Calculated properties

At the LAK level, substitutional N_O in the a-SiO<sub>2</sub>-based stack between TaN(001) electrodes, O excess 4.0 nm⁻² (2.3 Å from the electrode's outer plane at interface 1, at a site bonded to 1 Si + 1 Ta, 8.0×10¹³ per cm²) (remark: one site in one model; only its sign was checked against measurements) shows a change in the barrier to electrons at the gate electrode (positive when the effective work function goes up) of -0.02 eV.
At the HSE level, Si on Zr's site in a stack of orthorhombic Hf0.5Zr0.5O2 between TiN(111) electrodes (2.1 Å from the electrode's outer plane at interface 1, at a site bonded to 6 O, 6.3×10¹³ per cm²) (remark: one site in one model; the defect moves or rebonds away from this site; includes another atom's leaving its site; includes a wider rearrangement of the stack; the oxide holds a little charge at the Fermi level; run without spin; only its sign was checked against measurements) shows a change in the barrier to electrons at the gate electrode (positive when the effective work function goes up) of 0.10 eV.
According to r²SCAN, oxygen vacancy in TiN(001)/a-SiO<sub>2</sub>/TiN(001) stack with oxygen content raised by 1.7 atoms per nm² (2.0 Å from the electrode's outer plane at interface 1, at a site bonded to 2 Si + 1 Ti, 8.6×10¹³ per cm²) (remark: one site in one model; only its sign was checked against measurements) has a change in the barrier to electrons at the gate electrode (positive when the effective work function goes up) of 0.02 eV.
At the GGA-PBEsol level, O_i in W(001)/o-Hf<sub>0.5</sub>Zr<sub>0.5</sub>O<sub>2</sub>/W(001) (2.9 Å inside the electrode from interface 1, 7.5×10¹³ per cm²) (remark: one site in one model; the oxide holds a little charge at the Fermi level; only its sign was checked against measurements) shows a change in the barrier to electrons at the gate electrode (positive when the effective work function goes up) of -0.01 eV.
At the LAK level, interstitial B in a stack of amorphous HfO<sub>2</sub> between TiN(001) electrodes with 5.2 extra O per nm² (2.4 Å from the electrode's outer plane at interface 1, 8.6×10¹³ per cm²) (remark: one site in one model; includes a wider rearrangement of the stack; another form of the defect shifts it differently; only its sign was checked against measurements) shows a change in the barrier to electrons at the gate electrode (positive when the effective work function goes up) of -0.04 eV.
At the r²SCAN level, an O vacancy in a stack of monoclinic HfO2(001) between TaN(001) electrodes (4.4 Å from the electrode's outer plane at interface 1, in the monoclinic HfO2, at a site bonded to 3 Hf, 7.5×10¹³ per cm²) (remark: one site in one model; only its sign was checked against measurements) shows a change in the barrier to electrons at the gate electrode (positive when the effective work function goes up) of -0.01 eV.
At the GGA-PBEsol level, Hf-site Ti in O-enriched Mo(110)/m-HfO<sub>2</sub>(010)/Mo(110) (+5.6 O/nm²) (3.2 Å from the electrode's outer plane at interface 1, in the monoclinic HfO2, at a site bonded to 7 O, 9.4×10¹³ per cm²) (remark: one site in one model; only its sign was checked against measurements) shows a change in the barrier to electrons at the gate electrode (positive when the effective work function goes up) of 0.07 eV.
At the r²SCAN level, O on N's site in a stack of amorphous ZrO2 between TiN(001) electrodes (4.2 Å inside the electrode from interface 1, at a site bonded to 6 Ti, 8.6×10¹³ per cm²) (remark: one site in one model; the oxide holds a little charge at the Fermi level; only its sign was checked against measurements) shows a change in the barrier to electrons at the gate electrode (positive when the effective work function goes up) of -0.02 eV.
At the HSE level, Ti<sub>3</sub>AlC(001)/m-HfO<sub>2</sub>(001)/Ti<sub>3</sub>AlC(001) stack with an interstitial O (2.1 Å from the electrode's outer plane at interface 2, 7.5×10¹³ per cm²) (remark: one site in one model; includes a wider rearrangement of the stack; run without spin; only its sign was checked against measurements) shows a change in the barrier to electrons at the gate electrode (positive when the effective work function goes up) of 0.08 eV.
According to GGA-PBEsol, La on Mo's site in a stack of amorphous Al2O3 between Mo(110) electrodes (0.8 Å from the electrode's outer plane at interface 1, at a site bonded to 3 Al + 10 Mo, 8.9×10¹³ per cm²) (remark: one site in one model; includes a wider rearrangement of the stack; only its sign was checked against measurements) has a change in the barrier to electrons at the gate electrode (positive when the effective work function goes up) of -0.39 eV.
At the HSE level, an O vacancy in a stack of amorphous HfO2 and amorphous SiO2 between TiN(001) electrodes with 1.7 more O per nm² (2.0 Å from the electrode's outer plane at interface 2 (with the amorphous SiO2), at a site bonded to 1 Si + 1 Ti, 8.6×10¹³ per cm²) (remark: one site in one model; only its sign was checked against measurements) shows a change in the barrier to electrons at the gate electrode (positive when the effective work function goes up) of 0.20 eV.
At the r²SCAN level, O_i in an Pt(111)/a-HfO<sub>2</sub>/Pt(111) stack (1.9 Å from the electrode's outer plane at interface 2, 9.9×10¹³ per cm²) (remark: one site in one model; includes a wider rearrangement of the stack; only its sign was checked against measurements) shows a change in the barrier to electrons at the gate electrode (positive when the effective work function goes up) of 0.47 eV.
At the HSE level, H_i in the Mo(110)-electrode/amorphous SiO<sub>2</sub>/Mo(110)-electrode stack with 1.8 nm⁻² of excess O (3.8 Å inside the electrode from interface 1, 8.9×10¹³ per cm²) (remark: one site in one model; includes a wider rearrangement of the stack; only its sign was checked against measurements) shows a change in the barrier to electrons at the gate electrode (positive when the effective work function goes up) of -0.03 eV.
According to GGA-PBEsol, an O vacancy in a stack of amorphous Al2O3 between TaN(001) electrodes with 4.8 more O per nm² (2.0 Å from the electrode's outer plane at interface 2, at a site bonded to 1 Al + 1 Ta, 8.0×10¹³ per cm²) (remark: one site in one model; only metastable here; includes a wider rearrangement of the stack; only its sign was checked against measurements) has a change in the barrier to electrons at the gate electrode (positive when the effective work function goes up) of 0.04 eV.
At the HSE level, Al on N's site in a stack of amorphous Al2O3 between TiN(001) electrodes (1.8 Å from the electrode's outer plane at interface 1, at a site bonded to 1 Al + 5 Ti, 8.6×10¹³ per cm²) (remark: one site in one model; the defect moves or rebonds away from this site; includes a wider rearrangement of the stack; only its sign was checked against measurements) shows a change in the barrier to electrons at the gate electrode (positive when the effective work function goes up) of -0.32 eV.
According to r²SCAN, O_i in an W(110)/a-Al<sub>2</sub>O<sub>3</sub>/W(110) stack (3.5 Å inside the electrode from interface 1, 8.8×10¹³ per cm²) (remark: one site in one model; only its sign was checked against measurements) has a change in the barrier to electrons at the gate electrode (positive when the effective work function goes up) of -0.01 eV.